First-principles data

## gas-phase reaction Cr(CO)5(NMe3) → Cr(CO)4(NMe3) + CO
ωB97M(2)//PBE0-D3(BJ) results
remark: this method missed its lab check
bond dissociation enthalpy at 298 K: 150.9 kJ/mol

## gas-phase reaction BMe2(NC4H8) → BMe2 + NC4H8, NC4H8: pyrrolidino
ωB97M(2)//PBE0-D3(BJ) results
remark: not checked against measurements
bond dissociation enthalpy at 298 K: 525.4 kJ/mol

## gas-phase reaction Zn(CF3)2 → Zn(CF3) + CF3
ωB97M-V//PBE0-D3(BJ) results
remark: this method missed its lab check
bond dissociation enthalpy at 298 K: 300.5 kJ/mol
Gibbs energy of reaction at 298 K and 1 bar: 248 kJ/mol
Gibbs energy of reaction at 500 K and 1 bar: 210 kJ/mol
Gibbs energy of reaction at 700 K and 1 bar: 172 kJ/mol

## the gas-phase reaction GaMe2(NCO) → GaMe2 + NCO
CCSD(T)//PBE0-D3(BJ) results
remark: not checked against measurements
bond dissociation enthalpy at 298 K: 459.9 kJ/mol

## gas-phase reaction MgCpBr → MgCp + Br
CCSD(T)//PBE0-D3(BJ) results
remark: not checked against measurements
bond dissociation enthalpy at 298 K: 412.9 kJ/mol

## the gas-phase reaction GeH3(NEtMe) → GeH2(NEtMe) + H
PBE0-D3(BJ) results
bond dissociation enthalpy at 298 K: 314.5 kJ/mol
reaction entropy at 298 K and 1 bar: 116 J/(mol K)

## the gas-phase reaction TiCp2F2 → TiCp2F + F
r²SCAN-D4//PBE0-D3(BJ) results
bond dissociation enthalpy at 298 K: 482.3 kJ/mol

## gas-phase reaction Cu(hfac)(CNMe) → Cu(hfac) + CNMe, CNMe: methyl isocyanide, hfac: hexafluoroacetylacetonato
CCSD(T)//PBE0-D3(BJ) results
bond dissociation enthalpy at 298 K: 192.0 kJ/mol

## gas-phase reaction TaCl4(acac) → TaCl4 + acac, acac: acetylacetonato
ωB97M-V//PBE0-D3(BJ) in PySCF results
remark: not checked against measurements
bond dissociation enthalpy at 298 K: 404.8 kJ/mol

## gas-phase reaction PbEt3 → PbEt2 + Et
PBE0-D3(BJ) results
bond dissociation enthalpy at 298 K: 90.3 kJ/mol
reaction entropy at 298 K and 1 bar: 178 J/(mol K)

## gas-phase reaction As(OH)2 → As(OH) + OH
PBE0-D3(BJ) results
remark: not checked against measurements
bond dissociation enthalpy at 298 K: 339.9 kJ/mol
reaction entropy at 298 K and 1 bar: 129 J/(mol K)

## the gas-phase reaction SnCl2(OMe2) → SnCl2 + Me2O
CCSD(T)//PBE0-D3(BJ) results
remark: not checked against measurements
bond dissociation enthalpy at 298 K: 71.9 kJ/mol